{"compound": "tetragonal AlMg2Zn2", "space_group": "P4/mbm", "system": "(100) slab, 6.6 Å film", "method": "HSE", "remark": "doubtful", "DOS near E_F (about ±0.2 eV) [states/eV per atom]": 0.350}
{"compound": "trigonal Ba3Hf2O9Y", "space_group": "P-3m1", "method": "MACE-MPA-0 (machine-learned potential)", "c44 [GPa]": 57.33, "ν_VRH": 0.296}
{"compound": "ILaTl", "system": "point defect V(La)^0 in a sheet, 24-atom cell, from the pure elements", "method": "r²SCAN", "formation enthalpy [eV]": 3.61}
{"compound": "BaMnFeP2", "space_group": "I-4m2", "system": "(100) surface, 3.8 Å film", "method": "GGA-PBEsol", "surface energy [J m-2]": 1.44}
{"compound": "monoclinic Pd5Se2", "space_group": "C2/c", "system": "(001) slab, 13.6 Å film", "method": "HSE", "calculated energy gap [eV]": 0.00}
{"compound": "TiCuAl", "space_group": "P-6m2", "system": "neutral Ti vacancy, 36-atom cell", "method": "HSE", "DOS near E_F (about ±0.4 eV) [states/eV per atom]": 0.539}
{"compound": "tetragonal ordered Hf0.5Ti1.5P", "space_group": "I4mm", "method": "HSE", "DOS near E_F (about ±0.4 eV) [states/eV per atom]": 0.419}
{"compound": "L12 Cu3Pd", "space_group": "Pm-3m", "system": "point defect As(Cu), 1 in 24", "method": "HSE", "DOS near E_F (about ±0.4 eV) [states/eV per atom]": 0.206}
{"compound": "tetragonal BiBrClO8Sb4Y", "space_group": "I4mm", "method": "HSE", "remark": "doubtful: it includes the strain energy of another functional's geometry", "enthalpy of mixing ΔH_mix from the I4/mmm end members Bi2Sb4O8BrCl and Y2Sb4O8BrCl [meV atom⁻¹]": 3.560}
{"compound": "tetragonal InNi2Pu2", "space_group": "P4/mbm", "system": "(100) slab, 14.2 Å film", "method": "DFT-LDA", "remark": "not the ground state; doubtful: it includes the strain energy of another functional's geometry", "surface energy [J m-2]": 1.62}
{"compound": "Fr3Bi", "space_group": "Fm-3m", "system": "(110) surface, 6.6 Å film", "method": "GGA-PBEsol", "surface energy [J m-2]": 0.11}
{"compound": "trigonal BaO6RhTa", "space_group": "P312", "system": "(11-20) slab, 5.3 Å film", "method": "r²SCAN", "calculated energy gap [eV]": 0.75}
{"compound": "rhombohedral BGa4P4Sb", "space_group": "R3m", "system": "(11-20) slab, 7.6 Å film", "method": "DFT-LDA", "calculated energy gap [eV]": 0.48}
{"compound": "orthorhombic HgMg2Te5Zn2", "space_group": "Imm2", "system": "point defect Hg(i)^0, 30-atom cell", "method": "HSE", "maximum atomic displacement in the host lattice [Å]": 0.138}
{"compound": "tetragonal AgMg2Ni", "space_group": "P4/mmm", "system": "point defect Au(Ag), 1 in 8", "method": "r²SCAN", "remark": "doubtful: the k-mesh, or the interpolation on it, may be too coarse", "unit cell dimension a [Å]": 3.086, "unit-cell parameter c [Å]": 6.646, "average distance from the dopant site to its 14 nearest neighbors [Å]": 2.984}
{"compound": "cubic F6FeFr3", "space_group": "Fm-3m", "system": "(110) slab, 6.8 Å film", "method": "sX-LDA", "ionisation energy [eV]": 8.32}